DFT results

ωB97M-V/C-PCM//B3LYP-D4 gives the aqueous-phase attack of the OH⁻ ion that cleaves the Si–N bond of Si(NHSiH3)(OH)2-NHSiH3 (a cluster representing silicon nitride) (3 additional explicit H₂O, etchant at 1 mol L⁻¹, associative reaction path) (remark: this method missed its lab check) a ΔG of the reactant complex vs. separated reactants (25 °C) of -13.0 kJ/mol, a ΔG of TS1 for Si-O bond formation at 25 °C with respect to the separate reactants of 43.6 kJ/mol, a free energy of intermediate 1 (adduct) at 25 °C with respect to the separated reactants of 13.0 kJ/mol, a Gibbs free energy of the second transition state (H transfer) relative to the separated reactants at 25 °C of 46.8 kJ/mol, a Gibbs free energy of the second intermediate (adduct) relative to the separated reactants at 25 °C of 33.2 kJ/mol and a G(TS3, Si-N breaking + H transfer) − G(separated reactants) at 25 °C of 32.1 kJ/mol.

r2SCAN-D4/SMD//B3LYP-D4 gives the aqueous cleavage of the Sn-O bond of Sn(OH)3-OZn(OH)(H2O)2 (a cluster model of an oxide of In, Ga, Zn or Sn, such as IGZO or ITO) by H3PO4 (3 additional explicit H₂O, etchant at 1 mol L⁻¹, path starting with binding of the new group at the metal center) (remark: this method missed its lab check; includes the metal's uptake of water; the metal may hold too few waters; forms with a further bridge, which can be much lower, were left out) a ΔG of the reactant complex vs. separated reactants (25 °C) of -118.8 kJ/mol, a relative free energy ΔG of IM1 at 25 °C (bond still intact, new ligand other than water at the metal centre, separated reactants taken as zero) of -148.0 kJ/mol, a ΔG(IM2) relative to isolated reactants (bond unbroken, new metal-bound group other than H₂O, T = 25 °C) of -120.6 kJ/mol, a Gibbs free energy change from the isolated reactants to transition state 3 (tin–oxygen bond scission) at 25 °C of -102.3 kJ/mol and a G(product complex) − G(separated reactants) at 25 °C of -109.3 kJ/mol.

LC-ωPBE-D3(BJ)/SMD//B3LYP-D4 predicts that Si–Si bond scission by HF2⁻ in water for the silicon model cluster SiH2(OH)–SiH2OH (3 additional explicit H₂O, etchant at 1 mol L⁻¹, associative reaction path) (remark: this method missed its lab check) has a ΔG of the reactant complex vs. separated reactants (25 °C) of 16.2 kJ/mol, a relative Gibbs free energy of TS1 (Si-F bond forming and 2 H transfers, 25 °C, separated reactants set to zero) of 49.0 kJ/mol, a free energy of intermediate 1 (adduct) at 25 °C with respect to the separated reactants of 29.9 kJ/mol, a G_rel of the second TS (Si–Si bond rupture, 25 °C, zero at the isolated reactants) of 88.2 kJ/mol, a Gibbs free energy of the second intermediate (bond cleaved, new group on the central atom) relative to the separated reactants at 25 °C of 74.1 kJ/mol and a G(product complex) − G(separated reactants) at 25 °C of -108.5 kJ/mol.

PBE0-D3(BJ)/SMD//B3LYP-D4 gives the aqueous oxidation of the Si-H bond of Si(SiH3)(CH3)(OH)-H (a cluster model of silicon with carbon) by HO2⁻ (3 further explicit waters, etchant at 1 mol/L, multistep oxidation) (remark: this method missed its lab check) a ΔG of the reactant complex vs. separated reactants (25 °C) of -9.3 kJ/mol, a G(adduct intermediate) − G(separated reactants) at 25 °C of 18.9 kJ/mol, a G(TS2) − G(separated reactants) for H–O bond making, Si–H and O–O bond breaking and H transfer at 25 °C of 50.3 kJ/mol and a G(product complex) − G(separated reactants) at 25 °C of -437.0 kJ/mol.

ωB97M-V/SMD//B3LYP-D4 gives the aqueous oxidation of the Si-Si bond of Si(SiH3)2(OH)-SiH3 (a cluster model of silicon) by H2O2 (1 further explicit water, etchant at 1 mol/L, multistep oxidation) (remark: this method missed its lab check) a ΔG of the reactant complex vs. separated reactants (25 °C) of 27.9 kJ/mol, a relative Gibbs free energy of TS1 (Si-O bond forming and 2 H transfers, 25 °C, separated reactants set to zero) of 117.0 kJ/mol, a G(adduct intermediate) − G(separated reactants) at 25 °C of 100.7 kJ/mol, a G_rel of TS2 (Si–O formation, Si–Si and O–O scission, 2 × H transfer, 25 °C, zero at isolated reactants) of 123.0 kJ/mol and a G(product complex) − G(separated reactants) at 25 °C of -499.8 kJ/mol.

ωB97M-V/C-PCM//B3LYP-D4 gives aqueous-phase oxidation by peroxyacetic acid of the Si-Si bond in silicon modeled as a SiH2(OH)-SiH2OH cluster (3 more waters included explicitly, 1 mol dm⁻³ etchant, oxidation proceeds stepwise) (remark: this method missed its lab check) a ΔG of the reactant complex vs. separated reactants (25 °C) of 22.3 kJ/mol, a relative Gibbs free energy of TS1 (Si-O bond forming and 2 H transfers, 25 °C, separated reactants set to zero) of 71.9 kJ/mol, a G(adduct intermediate) − G(separated reactants) at 25 °C of 68.3 kJ/mol, a Gibbs energy at 25 °C of the 2nd TS (forming bond Si–O, breaking bonds Si–Si and O–O) minus that of the separated reactants of 78.7 kJ/mol and a G(product complex) − G(separated reactants) at 25 °C of -564.3 kJ/mol.

ωB97M-V/SMD//B3LYP-D4 gives HF-induced Si–N bond scission at the Si(OH)2-NH unit of the silicon nitride model ring Si(OH)2NH(SiH2NH)3 in water (3 additional explicit H₂O, etchant at 1 mol L⁻¹, associative reaction path) (remark: this method missed its lab check) a ΔG of the reactant complex vs. separated reactants (25 °C) of 29.2 kJ/mol, a ΔG of TS1 for Si-F bond formation at 25 °C with respect to the separate reactants of 45.0 kJ/mol, a free energy of intermediate 1 (adduct) at 25 °C with respect to the separated reactants of 2.3 kJ/mol, a Gibbs free energy of the second intermediate (adduct) relative to the separated reactants at 25 °C of 0.9 kJ/mol, a ΔG(isolated reactants → transition state 2) for cleavage of the Si–N bond at 25 °C of 7.7 kJ/mol and a G(product complex) − G(separated reactants) at 25 °C of -31.6 kJ/mol.

PBE0-D3(BJ)/SMD//B3LYP-D4 predicts that the aqueous cleavage of the Si-N bond of Si(OH)3-NHSiH3 (a cluster model of silicon nitride) by HF with acetic acid (3 further explicit waters, etchant at 1 mol/L, its parts already together, associative path) (remark: this method missed its lab check) has a ΔG of the reactant complex vs. separated reactants (25 °C) of 19.4 kJ/mol, a ΔG of TS1 for Si-F bond formation at 25 °C with respect to the separate reactants of 36.8 kJ/mol, a G(adduct intermediate) − G(separated reactants) at 25 °C of -7.3 kJ/mol, a ΔG(isolated reactants → transition state 2) for cleavage of the Si–N bond at 25 °C of 5.0 kJ/mol and a G(product complex) − G(separated reactants) at 25 °C of -46.5 kJ/mol.

r2SCAN-D4/SMD//B3LYP-D4 gives Al–O bond cleavage in the aluminum silicate cluster model Al(OH)2(H2O)–OSi(OH)3 by HF with H3O⁺ in aqueous solution (3 extra explicit H2O, [preassociated etchant] = 1 M, via initial coordination of the entering group to the metal) (remark: this method missed its lab check; includes the metal's uptake of water; the metal may hold too few waters; forms with a further bridge, which can be much lower, were left out) a ΔG of the reactant complex vs. separated reactants (25 °C) of -43.4 kJ/mol, a free energy of TS1 (Al–F formation with H transfer) relative to the isolated reactants at 25 °C of -11.9 kJ/mol, a relative free energy ΔG of IM1 at 25 °C (bond still intact, new ligand other than water at the metal centre, separated reactants taken as zero) of -95.9 kJ/mol, a ΔG(TS2, 2 H transfers) vs. separated reactants at 25 °C of -66.0 kJ/mol, a ΔG(IM2) relative to isolated reactants (bond unbroken, new metal-bound group other than H₂O, T = 25 °C) of -67.7 kJ/mol and a Gibbs free energy change from the isolated reactants to transition state 3 (aluminum–oxygen bond scission) at 25 °C of -26.5 kJ/mol.

r2SCAN-D4/SMD//B3LYP-D4 gives the breaking of the In-N bond in a cluster model of InN, InCl2(H2O)-NH2, on reaction with OH⁻ in the aqueous phase (3 additional explicit water molecules, 1 M etchant, hydrolysis) (remark: this method missed its lab check; includes the metal's uptake of water; the metal may hold too few waters) a ΔG of the reactant complex vs. separated reactants (25 °C) of -44.3 kJ/mol, a ΔGTS relative to the free reactants for In–N bond scission at 25 °C of -2.1 kJ/mol and a G(product complex) − G(separated reactants) at 25 °C of -9.4 kJ/mol.

LC-ωPBE-D3(BJ)/SMD//B3LYP-D4 gives the aqueous cleavage of the Si-Si bond of SiHF2-SiH3 (a cluster model of silicon) by HF (3 further explicit waters, etchant at 1 mol/L, associative path) (remark: this method missed its lab check) a ΔG of the reactant complex vs. separated reactants (25 °C) of 22.8 kJ/mol, a relative Gibbs free energy of TS1 (Si-F bond forming and 2 H transfers, 25 °C, separated reactants set to zero) of 28.9 kJ/mol, a G(adduct intermediate) − G(separated reactants) at 25 °C of 12.1 kJ/mol, a ΔG‡ measured from the separated reactants at 25 °C (TS2: Si–Si scission and H transfer) of 94.0 kJ/mol and a G(product complex) − G(separated reactants) at 25 °C of -89.2 kJ/mol.

ωB97M-V/SMD//B3LYP-D4 predicts that the oxidation of the Si–Si bond in the silicon cluster model SiH2F-SiH3 by HO2⁻ in aqueous solution (3 more waters included explicitly, 1 mol dm⁻³ etchant, oxidation proceeds stepwise) (remark: this method missed its lab check) has a ΔG of the reactant complex vs. separated reactants (25 °C) of 22.1 kJ/mol, a free energy of intermediate 1 (adduct) at 25 °C with respect to the separated reactants of 8.6 kJ/mol, a Gibbs energy of the second transition state relative to the separated reactants (Si-O forms and Si-O breaks, 25 °C) of 16.0 kJ/mol, a Gibbs free energy of the second intermediate (adduct) relative to the separated reactants at 25 °C of -34.9 kJ/mol, a Gibbs energy of the third transition state relative to the separated reactants (Si-O forms, Si-Si breaks and O-O breaks, 25 °C) of -1.1 kJ/mol and a G(product complex) − G(separated reactants) at 25 °C of -562.6 kJ/mol.